InGaZnO₄ with an amorphous structure, O atom (neighbours Ga at 1.83 Å (which has 4 O), Ga at 1.87 Å (4 O), In at 2.17 Å (6 O)), defect-free, quenched sample 7 by LAK ΔSCF on r2SCAN geometries (remark: not checked against measurements; a learned potential made the glass) -> O 1s XPS binding energy shift vs. the mean over O atoms in the defect-free film 0.04 eV
Au (Fm-3m), Ge on Au's site at the intrinsic stacking fault on (111), relative to its site in the bulk by r2SCAN (VASP) (remark: not checked against measurements) -> segregation energy in a hexagonally stacked layer 1.2 Å from the fault centre -0.050 eV, site energy at 3.6 Å from the fault center (cubic stacking) -0.024 eV, site energy at 6.0 Å from the fault center (cubic stacking) -0.008 eV, site energy at 10.7 Å from the fault center (cubic stacking) 0.000 eV
diamond cubic silicon (Fd3̄m), (Bi_Si + Ge_Si) complex, charge +1, atom: Ge with 3 Si at 2.38 Å and 1 Bi at 2.66 Å, part of the defect by PBEsol ΔSCF on r2SCAN geometries (remark: such values missed their lab check; one k-point can split like atoms by about 0.3 eV) -> ΔE_B(Ge 2p) relative to Ge_Si (q = 0) 0.47 eV
gaseous MoCl4(NCMe)2⁺, doublet, cation of: bis(acetonitrile)tetrachloromolybdenum by ωB97X-D3(BJ) -> Hirshfeld spin population on each acetonitrile ligand 0.02